formula	symmetry	case	theory	remark	highest phonon wavenumber at q = 0 (without LO–TO splitting) [1/cm]
TlSiP	R3m	-	optB88-vdW	without LO-TO splitting	437
Sc₂FeAl₄Sn₂	I4/mmm	-	PBEsol	without LO-TO splitting	405
Nb2WMo5	Imm2	-	MACE-MPA-0 (machine-learned potential)	without LO-TO splitting	258
Mn₃Ga₄	Immm	-	SevenNet-l3i5 (machine-learned potential)	without LO-TO splitting	259
Cd₃SbBr₃	Pm	-	BLYP	without LO-TO splitting	180
VFe3	Pm-3m	-	MACE-MPA-0 (machine-learned potential)	without LO-TO splitting	195
SnClF3	Cmcm	at 4 GPa	MACE-MPA-0+D3(BJ) (machine-learned potential)	without LO-TO splitting	646
ordered CuScSeTe₀.₅S₀.₅	P1	-	PET-OMAD-S (machine-learned potential)	without LO-TO splitting	305
Pb₃ZnSTe₃	R3m	-	PET-OMat-S (machine-learned potential)	without LO-TO splitting	193
ordered MgP₀.₅Sb₁.₅	Cmc2₁	-	PET-MAD-S 1.6 (machine-learned potential)	without LO-TO splitting	336
Li₇In	P1̄	-	PBEsol	without LO-TO splitting	350
Zr₃CoBi	P2₁/m	-	PET-OMat-S (machine-learned potential)	without LO-TO splitting	262
Sr3Rh7Cu2	R-3m	-	PBEsol	without LO-TO splitting	272
Sr8Ir4CoPd3	R3m	-	SevenNet-0 (machine-learned potential)	without LO-TO splitting	185
Sn₄CSi₃	Amm2	-	MACE-MPA-0 (machine-learned potential)	without LO-TO splitting	414
VTaFe₄	F4̄3m	-	SevenNet-0 (machine-learned potential)	without LO-TO splitting	334
Pb₆SnSTe₆	R3m	-	PET-OMAD-S (machine-learned potential)	without LO-TO splitting	180
Cr₂Ir₃Zn	P4/mmm	-	MACE-MPA-0 (machine-learned potential)	without LO-TO splitting	286
Zr₂RhNiCu₂In₂	P4̄m2	-	PET-OMat-S (machine-learned potential)	without LO-TO splitting	201
Cu2AuIn4	C2/m	-	r²SCAN	without LO-TO splitting	186
Ni9ZnBi2	P4/mmm	-	PBEsol	without LO-TO splitting	265
NaReO₄	I4₁/amd	-	MACE-MPA-0 (machine-learned potential)	without LO-TO splitting	971
MoSiC₂	P4̄m2	-	PBEsol	without LO-TO splitting	721
ordered Cd₀.₄Hg₀.₆Te	I4̄m2	-	r²SCAN	without LO-TO splitting	151